Simulation summary

Task: estimate the HISS result for Fe2Sc4SiGe3 (Cm, no. 8) (remark: doubtful: it includes the strain energy of another functional's geometry).
Answer: FeSc2Si2–FeSc2Ge2 mixing energy (Immm endmembers as reference) -55.16 meV/atom